Calculated properties

[r²SCAN+rVV10] LiNiRuF6 in R3: heat of formation = -2.27 eV/atom
[r²SCAN+rVV10] half-Heusler CaLiAs in F4̄3m, #216: heat of formation = -1.13 eV/atom
[HSE] Be3(SO4)2Cl2 in I-4: heat of formation = -1.81 eV/atom
[r²SCAN+rVV10] ScHCl₂ in Immm, #71: heat of formation = -1.78 eV/atom
[r²SCAN+rVV10] LiAlB₄H₁₆ in P4̄, #81: heat of formation = -0.18 eV/atom
[r²SCAN+U] MnSrO₃ in C2/c, #15: heat of formation = -2.51 eV/atom
[r²SCAN] LuHfTaO6 in P-1: heat of formation = -3.60 eV/atom
[rev-vdW-DF2] vacancy-ordered double perovskite SnRb₂Br₆ in Fm3̄m, #225: heat of formation = -1.24 eV/atom